Crystal  Space group  Case  Method  Remark  Result
Gd2CuPtAl8Ge4  C2/m  -  MACE-MPA-0 (machine-learned potential)  -  volume 19.5 Å³/atom
MgHg6Te7  Cm  Te_i[0], 42 atoms per supercell, pure elements as reference  PBEsol+D3(BJ)  doubtful: it includes the strain energy of another functional's geometry  formation energy 1.03 eV
(11-20) RbTlI2 surface  R3m  film thickness 12.3 Å  r²SCAN  -  electron affinity 2.05 eV
Hf4PdPtNi2Si4  Pm  -  LAK  -  volume 17.6 Å³/atom
Cd2HgSSe2  P3m1  Sb_Se (next to 1 Cd and 3 Hg), 1 out of 8  r²SCAN  doubtful: the moment doesn't fit the electron count, so bands are partly filled on this k-mesh  net spin moment of the cell 0.556 μB; largest spin moment on one atom 0.134 μB
Mg2Fe3P  R-3m  -  PBEsol+SOC  not the ground state  density of states within about 0.4 eV of the Fermi level 0.804 states/eV per atom; largest spin moment on one atom 1.744 μB; largest orbital moment on one atom, in size 0.050 μB
(11-20) BaZn2Sb2 surface  P-3m1  film thickness 4.5 Å  optB88-vdW  doubtful: it includes the strain energy of another functional's geometry  surface energy 0.54 J/m2
AuAgIn  -  film with its surfaces parallel to the (001) planes, ~9 Å thick, outermost Au replaced by Cu  GGA-PBEsol  doubtful  work function 4.36 eV
TiMo3Se2Te6  P3m1  S_Te (site 1 of 6), 1 out of 18  HISS  -  density of states within about 0.4 eV of the Fermi level 0.114 states/eV per atom
(010) wurtzite-derived cadmium germanium nitride surface  -  film thickness 13.7 Å  GGA-PBEsol  -  electron affinity 4.85 eV
ordered Mg0.5Zn0.5O  -  film with its surfaces parallel to the (001) planes, roughly 12 Å in thickness, a {110} face of the cubic parent, outermost zinc substituted with cadmium  r²SCAN+D3(BJ)  -  calculated band gap 0.76 eV
NaIBr3  P-1  -  WC  -  calculated smallest direct gap 1.588 eV